With DFT-LDA, we obtain for a two-dimensional structure of VSSe (bilayer, one layer rotated by 180°, Se directly above V) a magnetic moment of 0.00 μB per atom.
Calculations on WGeSi [I4mm] with GGA-PBEsol yield a density of states within about 0.4 eV of the Fermi level of 0.196 states/eV per atom.
Calculations on Sn₂Ge₂SSe₂Te [Pm] ((2+2) SL) with rev-vdW-DF2 yield a formation energy of -0.31 eV per atom.
Calculations on SnSSe [C2/m] with PBE+D3(BJ) yield a volume of 24.1 Å³ per atom.